First-principles data

compound	space group	system	functional	remark	result
cubic AlNi	Pm-3m, no. 221	one P atom captured by the Ni monovacancy, P coordination: 8 Al + 6 Ni	DFT (r2SCAN)	-	energy quantum of the softest of the three localised phosphorus vibrations with the host held fixed 28 meV; ħω_2 of P in the frozen host (ω$_1$ ≤ ω$_2$ ≤ ω$_3$) 28 meV; highest of the three localised-mode energies of phosphorus (frozen host) 28 meV
Ir	Fm-3m	P migration by the interstitial mechanism, at the highest saddle for diffusion in three dimensions, P next to 4 Ir	DFT (r2SCAN)	-	lower P vibrational frequency ħω normal to the jump path in a rigid host lattice 79 meV; higher P vibrational frequency ħω normal to the jump path in a rigid host lattice 79 meV
cubic AlIr	Pm-3m, no. 221	P interstitial migration, highest-energy transition state of 3D migration, P with 3 Al and 2 Ir neighbors, host Al off-site	DFT (r2SCAN)	the real crystal is probably full of vacancies, unlike this ideal one	lower P vibrational frequency ħω normal to the jump path in a rigid host lattice 68 meV; higher P vibrational frequency ħω normal to the jump path in a rigid host lattice 69 meV
Mo	Im-3m	P migration by the interstitial mechanism, at the highest saddle for diffusion in three dimensions, P next to 6 Mo	DFT (r2SCAN)	-	lower P vibrational frequency ħω normal to the jump path in a rigid host lattice 57 meV; higher P vibrational frequency ħω normal to the jump path in a rigid host lattice 66 meV
TiSi2	Fddd	interstitial P, another low site, P takes a site of Si and pushes that atom out, P next to 3 Si and 4 Ti, host Si displaced off the lattice sites, 0.44 Å from the nearest ideal Si site	DFT (r2SCAN)	-	energy quantum of the softest of the three localised phosphorus vibrations with the host held fixed 23 meV; ħω_2 of P in the frozen host (ω$_1$ ≤ ω$_2$ ≤ ω$_3$) 36 meV; highest of the three localised-mode energies of phosphorus (frozen host) 52 meV
cubic AlRu	Pm-3m, no. 221	P at an interstitial site, energetically preferred site, P with 2 Al and 4 Ru neighbors	DFT (r2SCAN)	-	energy quantum of the softest of the three localised phosphorus vibrations with the host held fixed 60 meV; ħω_2 of P in the frozen host (ω$_1$ ≤ ω$_2$ ≤ ω$_3$) 60 meV; highest of the three localised-mode energies of phosphorus (frozen host) 65 meV
tetragonal AlTi	P4/mmm, no. 123	P at an interstitial site, energetically preferred site, P with 4 Ti and 2 Al neighbors	DFT (r2SCAN)	run without spin, though r2SCAN would give the crystal moments	energy quantum of the softest of the three localised phosphorus vibrations with the host held fixed 49 meV; ħω_2 of P in the frozen host (ω$_1$ ≤ ω$_2$ ≤ ω$_3$) 59 meV; highest of the three localised-mode energies of phosphorus (frozen host) 59 meV
cubic Cu	Fm-3m, no. 225	P at an interstitial site, another low-energy configuration, P with 7 neighboring Cu, 1.56 Å from the closest Cu site of the perfect crystal	DFT (r2SCAN)	-	energy quantum of the softest of the three localised phosphorus vibrations with the host held fixed 41 meV; ħω_2 of P in the frozen host (ω$_1$ ≤ ω$_2$ ≤ ω$_3$) 49 meV; highest of the three localised-mode energies of phosphorus (frozen host) 49 meV
cubic W	Im-3m, no. 229	P at a vacancy trap site, P at a site neighboring 14 W	DFT (r2SCAN)	-	energy quantum of the softest of the three localised phosphorus vibrations with the host held fixed 18 meV; ħω_2 of P in the frozen host (ω$_1$ ≤ ω$_2$ ≤ ω$_3$) 18 meV; highest of the three localised-mode energies of phosphorus (frozen host) 18 meV